First-principles data

r2SCAN gives the (110) surface of ScPd2Ga (space group Fm-3m) (20.0 Å film) a surface energy γ of 1.27 J m⁻².
r2SCAN predicts that the (100) surface of La2Al2Ge (space group Cmcm) (4.1 Å film) (remark: doubtful: the cells may differ in a second way, such as a distortion that only some of them made, so their differences needn't come from the stated change) has a surface energy γ of 1.01 J m⁻².
PBEsol gives a (10-10) slab of Sc₃Ir₂Co (space group P-3m1) (7.7 Å slab) a surface energy γ of 2.21 J m⁻².
HISS gives a (010) slab of Pb₃SeTe₂ (space group C2/c) (20.2 Å slab) (remark: doubtful: it includes the strain energy of another functional's geometry) a surface energy γ of 0.34 J m⁻².
PET-OMat-S (machine-learned potential) predicts that the (10-10) surface of Ti5Ta (space group P-62m) (4.3 Å film) has a surface energy γ of 1.65 J m⁻².
PBEsol gives the (0001) surface of Sr3IrN3 (space group P63/m) (13.1 Å film) a surface energy γ of 0.69 J m⁻².
rev-vdW-DF2 gives a (11-20) slab of Sc₄Cu₂ZnAl (space group R-3m) (11.6 Å slab) (remark: doubtful: it includes the strain energy of another functional's geometry) a surface energy γ of 1.45 J m⁻².
LDA gives the (001) surface of CaCO3-IIIb (space group P-1) (12.4 Å film) (remark: doubtful: it includes the strain energy of another functional's geometry) a surface energy γ of 0.58 J m⁻². In the lab, CaCO3 (R-3c) shows a surface energy of 0.23 J/m² (experimental).
PET-OMat-S (machine-learned potential) gives a (100) slab of MgLaRhSi₂ (space group I-4m2) (10.3 Å slab) a surface energy γ of 1.26 J m⁻².
BEEF-vdW predicts that a (010) slab of CaYRhGa (space group Amm2) (4.0 Å slab) (remark: doubtful: it includes the strain energy of another functional's geometry) has a surface energy γ of 0.93 J m⁻².
HSE06 predicts that a (001) slab of Sc₃Au₂Ga₄ (space group C2/m) (7.3 Å slab) (remark: doubtful: it includes the strain energy of another functional's geometry) has a surface energy γ of 1.15 J m⁻².
WC gives the (110) surface of Ti2MnIn (space group P4/mmm) (4.3 Å film) (remark: doubtful: it includes the strain energy of another functional's geometry) a surface energy γ of 1.89 J m⁻².
r2SCAN predicts that a (100) slab of GaAlAsSb (space group Pmm2) (10.5 Å slab) has a surface energy γ of 0.69 J m⁻².
r2SCAN gives a (010) slab of PtPdSi₂ (space group P2₁/m) (3.6 Å slab) a surface energy γ of 1.27 J m⁻².
r2SCAN predicts that a (100) slab of Au₆AgIn₂ (space group P4₂/mnm) (13.3 Å slab) has a surface energy γ of 0.95 J m⁻².
HISS gives a (100) slab of Sc₂NiIn₂Sn₄ (space group Cmmm) (4.2 Å slab) (remark: doubtful: it includes the strain energy of another functional's geometry) a surface energy γ of 0.94 J m⁻².
r2SCAN predicts that a (100) slab of VPd (space group P4/nmm) (13.8 Å slab) (remark: doubtful: a missing or small moment may come from starting with too little spin, or none) has a surface energy γ of 2.22 J m⁻².
HISS gives a (110) slab of NbRhAu (space group I4mm) (9.5 Å slab) (remark: doubtful: it includes the strain energy of another functional's geometry) a surface energy γ of 1.74 J m⁻².
SevenNet-0 (machine-learned potential) gives a (010) slab of LaNiO₃ (space group C2/c) (5.4 Å slab) (remark: doubtful) a surface energy γ of 0.83 J m⁻².
HSE06 gives a (11-20) slab of SrCaPtAl (space group R3m) (6.5 Å slab) (remark: doubtful: it includes the strain energy of another functional's geometry) a surface energy γ of 0.76 J m⁻².
SevenNet-0 (machine-learned potential) predicts that the (11-20) surface of PdGaO2 (space group R-3m) (4.4 Å film) has a surface energy γ of 0.92 J m⁻².
PBEsol gives a (110) slab of Mg₂AuAg (space group Fm-3m) (4.6 Å slab) a surface energy γ of 0.96 J m⁻².
LDA predicts that a (111) slab of YGa₃ (space group Pm-3m) (12.2 Å slab) (remark: doubtful: it includes the strain energy of another functional's geometry) has a surface energy γ of 1.15 J m⁻².
HISS gives a (11-20) slab of Al₅PSb₄ (space group R3m) (8.5 Å slab) (remark: doubtful: it includes the strain energy of another functional's geometry) a surface energy γ of 0.65 J m⁻².
PBEsol predicts that a (11-20) slab of Hf₃ZrC₂Sn₂ (space group P3m1) (6.6 Å slab) has a surface energy γ of 2.28 J m⁻².
LDA predicts that a (001) slab of MgRhZn (space group I4/mmm) (6.8 Å slab) (remark: doubtful: it includes the strain energy of another functional's geometry) has a surface energy γ of 1.02 J m⁻².
LDA gives the (100) surface of Ti5In2Sn (space group I4/mmm) (10.3 Å film) (remark: doubtful: it includes the strain energy of another functional's geometry) a surface energy γ of 1.69 J m⁻².
HISS predicts that a (10-10) slab of IrCo (space group P-3m1) (6.9 Å slab) (remark: doubtful: it includes the strain energy of another functional's geometry) has a surface energy γ of 2.32 J m⁻².
HSE06 gives a (100) slab of CaTl₂Br₄ (space group C2/m) (12.2 Å slab) a surface energy γ of 0.06 J m⁻².
PBEsol gives a (100) slab of HfTaSi (space group P4/nmm) (7.6 Å slab) a surface energy γ of 2.69 J m⁻².
SOGGA predicts that a (101) slab of Ba₄AgIn (space group P4/mmm) (7.9 Å slab) (remark: doubtful: it includes the strain energy of another functional's geometry) has a surface energy γ of 0.42 J m⁻².
PET-OMat-S (machine-learned potential) gives a (010) slab of Ti₂Nb₂CN₃ (space group C2/m) (4.6 Å slab) a surface energy γ of 2.59 J m⁻².